Simulation summary

r2SCAN run on rhombohedral LiSr3Be3(BO3)3F4 (R3m) finished: formation energy = -3.18 eV per atom
r2SCAN+rVV10 run on CsLuSe2 (R-3m) finished: formation energy = -1.97 eV per atom